Relaxed structures from a DFT study of Al(acac) adsorbed on Al/Cu-terminated η2-CuAl(001) (axes b < c < a)

They can include metastable forms and reference structures, such as a clean host or a free molecule. Learned potentials proposed many of the starting structures, and made any amorphous part.

A slab (Al61C5Cu55H7O2), relaxed in rev-vdW-DF2 with the first 80 atoms held:
130
Lattice="11.861 0 0 -5.7262 10.3872 0 0 0 30" pbc="T T F"
Al 3.222 1.439 6
Cu 5.719 1.651 6.026
Al -0.295 3.516 6
Cu 2.202 3.728 6.026
Al 8.048 5.594 6
Cu -1.315 5.806 6.026
Al 4.531 7.671 6
Cu 7.028 7.883 6.026
Al 1.013 9.749 6
Cu 3.511 9.961 6.026
Al 8.217 1.863 6.053
Al 4.699 3.94 6.053
Al 1.182 6.018 6.053
Al -2.335 8.095 6.053
Al 6.008 10.173 6.053
Cu 1.074 1.818 7.314
Cu 9.417 3.895 7.314
Cu 5.9 5.973 7.314
Cu 2.382 8.05 7.314
Cu -1.135 10.128 7.314
Cu 10.333 1.429 7.399
Cu 6.815 3.507 7.399
Cu 3.298 5.584 7.399
Cu -0.219 7.662 7.399
Cu -3.737 9.739 7.399
Al 5.745 1.694 8.638
Al 2.228 3.772 8.638
Al -1.29 5.849 8.638
Al 7.054 7.926 8.638
Al 3.536 10.004 8.638
Al 2.954 0.985 8.86
Al -0.563 3.063 8.86
Al 7.78 5.14 8.86
Al 4.263 7.217 8.86
Al 0.745 9.295 8.86
Al 0.163 0.276 9.083
Al 8.507 2.353 9.083
Al 4.989 4.431 9.083
Al 1.472 6.508 9.083
Al -2.046 8.586 9.083
Cu 7.436 0.541 10.321
Cu 3.919 2.618 10.321
Cu 0.401 4.696 10.321
Cu -3.116 6.773 10.321
Cu 5.227 8.851 10.321
Cu 4.834 0.152 10.406
Cu 1.317 2.229 10.406
Cu -2.201 4.307 10.406
Cu 6.143 6.384 10.406
Cu 2.625 8.462 10.406
Al 9.552 0.107 11.668
Cu 0.189 0.319 11.694
Al 2.686 0.531 11.72
Al 6.035 2.185 11.668
Cu 8.532 2.397 11.694
Al -0.832 2.608 11.72
Al 2.517 4.262 11.668
Cu 5.015 4.474 11.694
Al 7.512 4.686 11.72
Al -1 6.34 11.668
Cu 1.497 6.551 11.694
Al 3.995 6.763 11.72
Al -4.518 8.417 11.668
Cu -2.02 8.629 11.694
Al 0.477 8.841 11.72
Cu 7.404 0.486 12.982
Cu 3.886 2.564 12.982
Cu 0.369 4.641 12.982
Cu -3.148 6.718 12.982
Cu 5.195 8.796 12.982
Cu 4.802 0.097 13.067
Cu 1.284 2.175 13.067
Cu -2.233 4.252 13.067
Cu 6.111 6.33 13.067
Cu 2.593 8.407 13.067
Al 0.214 0.362 14.305
Al 8.557 2.44 14.305
Al 5.04 4.517 14.305
Al 1.523 6.595 14.305
Al -1.995 8.672 14.305
Al 5.791 1.766 14.543
Al 2.288 3.822 14.531
Al 7.104 7.996 14.529
Al 3.581 10.069 14.533
Al -1.311 5.867 14.599
Al 2.997 1.012 14.739
Al -0.547 3.067 14.693
Al 0.78 9.346 14.704
Al 7.774 5.224 14.773
Al 4.312 7.287 14.843
Cu 0.65 5.079 16.012
Cu -0.318 7.556 15.967
Cu 10.258 1.276 16.074
Cu 6.767 3.383 16.084
Cu 3.191 5.466 16.053
Cu -3.834 9.601 16.072
Cu 7.719 1.018 16.193
Cu 4.172 3.078 16.179
Cu -2.81 7.21 16.249
Cu 5.466 9.248 16.226
Al 0.601 1.02 17.116
Al 9.017 3.153 17.104
Al 5.433 5.124 17.149
Al -1.625 9.32 17.096
Cu 3.04 1.159 17.228
Cu -0.431 3.225 17.165
Al 1.701 7.21 17.231
Cu 0.804 9.511 17.171
Al 5.509 1.35 17.316
Cu 7.963 5.316 17.299
Al 6.822 7.511 17.306
Al 3.254 9.538 17.265
Al 2.042 3.464 17.442
Cu 4.272 7.275 17.491
Al -1.224 5.631 17.629
O 1.321 6.601 18.945
O 2.32 4.153 19.183
Al 3.048 5.906 19.211
C -0.008 6.085 19.354
H -0.766 8.095 19.671
C 1.194 3.929 20.019
C 0.168 4.806 20.076
H 1.515 1.814 20.18
C -0.645 7.154 20.233
H -1.641 6.83 20.573
H -0.652 4.534 20.747
C 1.332 2.686 20.831
H -0.021 7.37 21.118
H 0.43 2.502 21.428
H 2.199 2.763 21.508

A slab (Al61C5Cu55H7O2), relaxed in rev-vdW-DF2 with the first 80 atoms held:
130
Lattice="11.861 0 0 -5.7262 10.3872 0 0 0 30" pbc="T T F"
Al 3.222 1.439 6
Cu 5.719 1.651 6.026
Al -0.295 3.516 6
Cu 2.202 3.728 6.026
Al 8.048 5.594 6
Cu -1.315 5.806 6.026
Al 4.531 7.671 6
Cu 7.028 7.883 6.026
Al 1.013 9.749 6
Cu 3.511 9.961 6.026
Al 8.217 1.863 6.053
Al 4.699 3.94 6.053
Al 1.182 6.018 6.053
Al -2.335 8.095 6.053
Al 6.008 10.173 6.053
Cu 1.074 1.818 7.314
Cu 9.417 3.895 7.314
Cu 5.9 5.973 7.314
Cu 2.382 8.05 7.314
Cu -1.135 10.128 7.314
Cu 10.333 1.429 7.399
Cu 6.815 3.507 7.399
Cu 3.298 5.584 7.399
Cu -0.219 7.662 7.399
Cu -3.737 9.739 7.399
Al 5.745 1.694 8.638
Al 2.228 3.772 8.638
Al -1.29 5.849 8.638
Al 7.054 7.926 8.638
Al 3.536 10.004 8.638
Al 2.954 0.985 8.86
Al -0.563 3.063 8.86
Al 7.78 5.14 8.86
Al 4.263 7.217 8.86
Al 0.745 9.295 8.86
Al 0.163 0.276 9.083
Al 8.507 2.353 9.083
Al 4.989 4.431 9.083
Al 1.472 6.508 9.083
Al -2.046 8.586 9.083
Cu 7.436 0.541 10.321
Cu 3.919 2.618 10.321
Cu 0.401 4.696 10.321
Cu -3.116 6.773 10.321
Cu 5.227 8.851 10.321
Cu 4.834 0.152 10.406
Cu 1.317 2.229 10.406
Cu -2.201 4.307 10.406
Cu 6.143 6.384 10.406
Cu 2.625 8.462 10.406
Al 9.552 0.107 11.668
Cu 0.189 0.319 11.694
Al 2.686 0.531 11.72
Al 6.035 2.185 11.668
Cu 8.532 2.397 11.694
Al -0.832 2.608 11.72
Al 2.517 4.262 11.668
Cu 5.015 4.474 11.694
Al 7.512 4.686 11.72
Al -1 6.34 11.668
Cu 1.497 6.551 11.694
Al 3.995 6.763 11.72
Al -4.518 8.417 11.668
Cu -2.02 8.629 11.694
Al 0.477 8.841 11.72
Cu 7.404 0.486 12.982
Cu 3.886 2.564 12.982
Cu 0.369 4.641 12.982
Cu -3.148 6.718 12.982
Cu 5.195 8.796 12.982
Cu 4.802 0.097 13.067
Cu 1.284 2.175 13.067
Cu -2.233 4.252 13.067
Cu 6.111 6.33 13.067
Cu 2.593 8.407 13.067
Al 0.214 0.362 14.305
Al 8.557 2.44 14.305
Al 5.04 4.517 14.305
Al 1.523 6.595 14.305
Al -1.995 8.672 14.305
Al 5.78 1.765 14.534
Al 2.265 3.85 14.529
Al 7.069 8.004 14.531
Al 3.577 10.079 14.543
Al -1.264 5.839 14.599
Al 7.776 5.157 14.693
Al 4.266 7.268 14.74
Al 0.773 9.35 14.704
Al 2.991 1.062 14.843
Al -0.487 3.098 14.773
Cu -2.9 7.176 16.014
Cu -0.264 7.523 15.967
Cu 10.249 1.327 16.084
Cu 6.718 3.367 16.074
Cu 3.225 5.432 16.073
Cu -3.788 9.588 16.053
Cu 7.718 1.019 16.193
Cu 4.152 3.018 16.226
Cu 0.636 5.175 16.249
Cu 5.508 9.294 16.179
Al 8.961 3.186 17.105
Al 5.43 5.173 17.118
Al 1.914 7.232 17.093
Al 0.556 0.999 17.151
Cu 7.859 5.334 17.165
Cu 4.375 7.377 17.229
Al -1.54 9.125 17.231
Cu 0.907 9.45 17.17
Al 5.474 1.222 17.266
Cu -0.497 3.308 17.299
Al 1.976 3.369 17.305
Al 3.35 9.631 17.317
Al 6.875 7.616 17.441
Cu 3 1.021 17.492
Al -1.512 5.801 17.629
O -1.891 8.497 18.945
O 7.342 8.191 19.184
Al -3.334 9.675 19.206
C -1.703 7.086 19.355
H 0.422 7.384 19.659
C 7.69 7.097 20.02
C -2.907 6.621 20.076
H 5.687 6.342 20.183
C -0.456 7.039 20.228
H -0.261 6.01 20.567
H -2.75 5.77 20.746
C 6.537 6.616 20.832
H -0.559 7.69 21.114
H 6.817 5.744 21.437
H 6.179 7.416 21.502

A slab (Al61C5Cu55H7O2), relaxed in rev-vdW-DF2 with the first 80 atoms held:
130
Lattice="11.861 0 0 -5.7262 10.3872 0 0 0 30" pbc="T T F"
Al 3.222 1.439 6
Cu 5.719 1.651 6.026
Al -0.295 3.516 6
Cu 2.202 3.728 6.026
Al 8.048 5.594 6
Cu -1.315 5.806 6.026
Al 4.531 7.671 6
Cu 7.028 7.883 6.026
Al 1.013 9.749 6
Cu 3.511 9.961 6.026
Al 8.217 1.863 6.053
Al 4.699 3.94 6.053
Al 1.182 6.018 6.053
Al -2.335 8.095 6.053
Al 6.008 10.173 6.053
Cu 1.074 1.818 7.314
Cu 9.417 3.895 7.314
Cu 5.9 5.973 7.314
Cu 2.382 8.05 7.314
Cu -1.135 10.128 7.314
Cu 10.333 1.429 7.399
Cu 6.815 3.507 7.399
Cu 3.298 5.584 7.399
Cu -0.219 7.662 7.399
Cu -3.737 9.739 7.399
Al 5.745 1.694 8.638
Al 2.228 3.772 8.638
Al -1.29 5.849 8.638
Al 7.054 7.926 8.638
Al 3.536 10.004 8.638
Al 2.954 0.985 8.86
Al -0.563 3.063 8.86
Al 7.78 5.14 8.86
Al 4.263 7.217 8.86
Al 0.745 9.295 8.86
Al 0.163 0.276 9.083
Al 8.507 2.353 9.083
Al 4.989 4.431 9.083
Al 1.472 6.508 9.083
Al -2.046 8.586 9.083
Cu 7.436 0.541 10.321
Cu 3.919 2.618 10.321
Cu 0.401 4.696 10.321
Cu -3.116 6.773 10.321
Cu 5.227 8.851 10.321
Cu 4.834 0.152 10.406
Cu 1.317 2.229 10.406
Cu -2.201 4.307 10.406
Cu 6.143 6.384 10.406
Cu 2.625 8.462 10.406
Al 9.552 0.107 11.668
Cu 0.189 0.319 11.694
Al 2.686 0.531 11.72
Al 6.035 2.185 11.668
Cu 8.532 2.397 11.694
Al -0.832 2.608 11.72
Al 2.517 4.262 11.668
Cu 5.015 4.474 11.694
Al 7.512 4.686 11.72
Al -1 6.34 11.668
Cu 1.497 6.551 11.694
Al 3.995 6.763 11.72
Al -4.518 8.417 11.668
Cu -2.02 8.629 11.694
Al 0.477 8.841 11.72
Cu 7.404 0.486 12.982
Cu 3.886 2.564 12.982
Cu 0.369 4.641 12.982
Cu -3.148 6.718 12.982
Cu 5.195 8.796 12.982
Cu 4.802 0.097 13.067
Cu 1.284 2.175 13.067
Cu -2.233 4.252 13.067
Cu 6.111 6.33 13.067
Cu 2.593 8.407 13.067
Al 0.214 0.362 14.305
Al 8.557 2.44 14.305
Al 5.04 4.517 14.305
Al 1.523 6.595 14.305
Al -1.995 8.672 14.305
Al 5.778 1.763 14.521
Al 7.097 7.988 14.522
Al 3.578 10.075 14.511
Al 2.258 3.809 14.582
Al -1.271 5.893 14.585
Al 3.005 1.004 14.735
Al 7.771 5.194 14.734
Al 4.287 7.265 14.746
Al 0.776 9.34 14.749
Al -0.53 3.117 14.773
Cu 10.246 1.282 16.074
Cu 6.718 3.368 16.059
Cu 0.66 5.134 16.122
Cu 3.184 5.474 16.088
Cu -0.26 7.509 16.089
Cu -3.811 9.586 16.058
Cu 7.688 0.982 16.156
Cu 4.174 3.053 16.172
Cu -2.859 7.207 16.171
Cu 5.492 9.285 16.157
Al 0.606 0.992 17.119
Al 8.921 3.088 17.119
Al 5.385 5.144 17.125
Al -1.612 9.276 17.126
Cu 3.059 1.11 17.235
Cu 7.839 5.292 17.235
Cu 4.355 7.373 17.245
Al 3.278 9.569 17.215
Al 5.517 1.305 17.305
Cu -0.482 3.199 17.261
Al 6.824 7.54 17.305
Cu 0.838 9.45 17.252
Al 1.864 7.172 17.434
Al 2.08 3.367 17.453
Al -1.573 5.528 17.459
Al 0.484 4.846 18.91
O 1.472 6.479 19.233
H 3.552 8.04 19.911
H 2.064 8.98 20.002
C 1.83 6.913 20.462
C 2.619 8.16 20.501
O 0.265 4.433 20.652
H 2.864 8.448 21.529
C 1.48 6.23 21.62
C 0.73 5.048 21.702
H 1.823 6.67 22.555
H 0.827 3.384 23.033
C 0.415 4.406 23.014
H -0.677 4.307 23.125
H 0.816 4.973 23.861

A slab (Al61C5Cu55H7O2), relaxed in rev-vdW-DF2 with the first 80 atoms held:
130
Lattice="11.861 0 0 -5.7262 10.3872 0 0 0 30" pbc="T T F"
Al 3.222 1.439 6
Cu 5.719 1.651 6.026
Al -0.295 3.516 6
Cu 2.202 3.728 6.026
Al 8.048 5.594 6
Cu -1.315 5.806 6.026
Al 4.531 7.671 6
Cu 7.028 7.883 6.026
Al 1.013 9.749 6
Cu 3.511 9.961 6.026
Al 8.217 1.863 6.053
Al 4.699 3.94 6.053
Al 1.182 6.018 6.053
Al -2.335 8.095 6.053
Al 6.008 10.173 6.053
Cu 1.074 1.818 7.314
Cu 9.417 3.895 7.314
Cu 5.9 5.973 7.314
Cu 2.382 8.05 7.314
Cu -1.135 10.128 7.314
Cu 10.333 1.429 7.399
Cu 6.815 3.507 7.399
Cu 3.298 5.584 7.399
Cu -0.219 7.662 7.399
Cu -3.737 9.739 7.399
Al 5.745 1.694 8.638
Al 2.228 3.772 8.638
Al -1.29 5.849 8.638
Al 7.054 7.926 8.638
Al 3.536 10.004 8.638
Al 2.954 0.985 8.86
Al -0.563 3.063 8.86
Al 7.78 5.14 8.86
Al 4.263 7.217 8.86
Al 0.745 9.295 8.86
Al 0.163 0.276 9.083
Al 8.507 2.353 9.083
Al 4.989 4.431 9.083
Al 1.472 6.508 9.083
Al -2.046 8.586 9.083
Cu 7.436 0.541 10.321
Cu 3.919 2.618 10.321
Cu 0.401 4.696 10.321
Cu -3.116 6.773 10.321
Cu 5.227 8.851 10.321
Cu 4.834 0.152 10.406
Cu 1.317 2.229 10.406
Cu -2.201 4.307 10.406
Cu 6.143 6.384 10.406
Cu 2.625 8.462 10.406
Al 9.552 0.107 11.668
Cu 0.189 0.319 11.694
Al 2.686 0.531 11.72
Al 6.035 2.185 11.668
Cu 8.532 2.397 11.694
Al -0.832 2.608 11.72
Al 2.517 4.262 11.668
Cu 5.015 4.474 11.694
Al 7.512 4.686 11.72
Al -1 6.34 11.668
Cu 1.497 6.551 11.694
Al 3.995 6.763 11.72
Al -4.518 8.417 11.668
Cu -2.02 8.629 11.694
Al 0.477 8.841 11.72
Cu 7.404 0.486 12.982
Cu 3.886 2.564 12.982
Cu 0.369 4.641 12.982
Cu -3.148 6.718 12.982
Cu 5.195 8.796 12.982
Cu 4.802 0.097 13.067
Cu 1.284 2.175 13.067
Cu -2.233 4.252 13.067
Cu 6.111 6.33 13.067
Cu 2.593 8.407 13.067
Al 0.214 0.362 14.305
Al 8.557 2.44 14.305
Al 5.04 4.517 14.305
Al 1.523 6.595 14.305
Al -1.995 8.672 14.305
Al 5.803 1.764 14.517
Al 2.272 3.86 14.499
Al -1.252 5.929 14.519
Al 7.1 7.99 14.52
Al 3.551 10.027 14.604
Al -0.531 3.107 14.725
Al 7.819 5.162 14.729
Al 4.288 7.248 14.726
Al 0.731 9.366 14.752
Al 3.001 1.078 14.861
Cu 10.26 1.288 16.05
Cu -3.823 9.619 16.007
Cu 6.732 3.354 16.074
Cu 0.659 5.175 16.145
Cu 3.222 5.444 16.067
Cu -0.307 7.538 16.067
Cu 7.695 0.964 16.205
Cu 4.173 3.036 16.198
Cu -2.871 7.209 16.164
Cu 5.512 9.279 16.161
Al 8.944 3.041 17.128
Al 5.422 5.156 17.138
Al 1.921 7.274 17.099
Al 0.584 1.039 17.217
Cu -0.468 3.261 17.192
Al 1.982 3.402 17.217
Cu 7.888 5.253 17.22
Cu 4.374 7.386 17.227
Al -1.695 9.251 17.2
Al 5.484 1.28 17.307
Al -1.521 5.473 17.281
Cu 0.799 9.448 17.278
Al 6.893 7.492 17.394
Cu 3 1.12 17.505
Al 3.276 9.705 17.569
Al 5.505 9.429 18.846
O 0.468 0.496 19.004
O 6.897 8.216 19.162
C 1.92 0.628 19.32
H -3.045 6.479 19.787
C -3.75 8.508 19.811
C -3.239 9.763 19.832
H 1.613 2.692 19.929
C 2.041 1.759 20.328
H -2.302 9.885 20.383
C -3.166 7.32 20.493
H 3.098 1.942 20.572
H -2.188 7.558 20.932
H 1.499 1.513 21.261
H -3.84 6.968 21.293

A slab (Al61C5Cu55H7O2), relaxed in rev-vdW-DF2 with the first 80 atoms held:
130
Lattice="11.861 0 0 -5.7262 10.3872 0 0 0 30" pbc="T T F"
Al 3.222 1.439 6
Cu 5.719 1.651 6.026
Al -0.295 3.516 6
Cu 2.202 3.728 6.026
Al 8.048 5.594 6
Cu -1.315 5.806 6.026
Al 4.531 7.671 6
Cu 7.028 7.883 6.026
Al 1.013 9.749 6
Cu 3.511 9.961 6.026
Al 8.217 1.863 6.053
Al 4.699 3.94 6.053
Al 1.182 6.018 6.053
Al -2.335 8.095 6.053
Al 6.008 10.173 6.053
Cu 1.074 1.818 7.314
Cu 9.417 3.895 7.314
Cu 5.9 5.973 7.314
Cu 2.382 8.05 7.314
Cu -1.135 10.128 7.314
Cu 10.333 1.429 7.399
Cu 6.815 3.507 7.399
Cu 3.298 5.584 7.399
Cu -0.219 7.662 7.399
Cu -3.737 9.739 7.399
Al 5.745 1.694 8.638
Al 2.228 3.772 8.638
Al -1.29 5.849 8.638
Al 7.054 7.926 8.638
Al 3.536 10.004 8.638
Al 2.954 0.985 8.86
Al -0.563 3.063 8.86
Al 7.78 5.14 8.86
Al 4.263 7.217 8.86
Al 0.745 9.295 8.86
Al 0.163 0.276 9.083
Al 8.507 2.353 9.083
Al 4.989 4.431 9.083
Al 1.472 6.508 9.083
Al -2.046 8.586 9.083
Cu 7.436 0.541 10.321
Cu 3.919 2.618 10.321
Cu 0.401 4.696 10.321
Cu -3.116 6.773 10.321
Cu 5.227 8.851 10.321
Cu 4.834 0.152 10.406
Cu 1.317 2.229 10.406
Cu -2.201 4.307 10.406
Cu 6.143 6.384 10.406
Cu 2.625 8.462 10.406
Al 9.552 0.107 11.668
Cu 0.189 0.319 11.694
Al 2.686 0.531 11.72
Al 6.035 2.185 11.668
Cu 8.532 2.397 11.694
Al -0.832 2.608 11.72
Al 2.517 4.262 11.668
Cu 5.015 4.474 11.694
Al 7.512 4.686 11.72
Al -1 6.34 11.668
Cu 1.497 6.551 11.694
Al 3.995 6.763 11.72
Al -4.518 8.417 11.668
Cu -2.02 8.629 11.694
Al 0.477 8.841 11.72
Cu 7.404 0.486 12.982
Cu 3.886 2.564 12.982
Cu 0.369 4.641 12.982
Cu -3.148 6.718 12.982
Cu 5.195 8.796 12.982
Cu 4.802 0.097 13.067
Cu 1.284 2.175 13.067
Cu -2.233 4.252 13.067
Cu 6.111 6.33 13.067
Cu 2.593 8.407 13.067
Al 0.214 0.362 14.305
Al 8.557 2.44 14.305
Al 5.04 4.517 14.305
Al 1.523 6.595 14.305
Al -1.995 8.672 14.305
Al -1.246 5.91 14.522
Al 7.096 7.998 14.511
Al 3.569 10.072 14.522
Al 5.775 1.732 14.582
Al 2.246 3.816 14.584
Al -0.572 3.116 14.734
Al 7.804 5.187 14.746
Al 4.293 7.263 14.749
Al 0.797 9.314 14.734
Al 2.987 1.04 14.773
Cu 10.235 1.291 16.059
Cu 4.177 3.056 16.122
Cu 6.702 3.397 16.088
Cu 3.258 5.431 16.089
Cu -0.293 7.509 16.058
Cu -3.824 9.592 16.074
Cu 7.691 0.975 16.172
Cu 0.658 5.129 16.171
Cu -2.852 7.208 16.157
Cu 5.479 9.292 16.156
Al 0.577 1.01 17.119
Al 8.902 3.066 17.125
Al 1.905 7.199 17.126
Al -1.603 9.301 17.119
Cu -0.505 3.215 17.235
Cu 7.872 5.296 17.246
Al 6.795 7.491 17.215
Cu 0.85 9.419 17.235
Cu 3.035 1.121 17.26
Al -1.52 5.462 17.305
Cu 4.355 7.373 17.252
Al 3.308 9.615 17.305
Al 5.381 5.095 17.434
Al 5.597 1.289 17.454
Al 1.943 3.45 17.457
Al 4.001 2.768 18.908
O 4.985 4.402 19.233
H 7.05 5.977 19.922
H 5.557 6.91 19.995
C 5.328 4.844 20.463
C 6.111 6.095 20.503
O 3.773 2.358 20.65
H 6.346 6.39 21.532
C 4.968 4.167 21.621
C 4.223 2.982 21.702
H 5.299 4.614 22.557
H 4.298 1.325 23.042
C 3.892 2.348 23.013
H 2.799 2.256 23.114
H 4.287 2.918 23.861
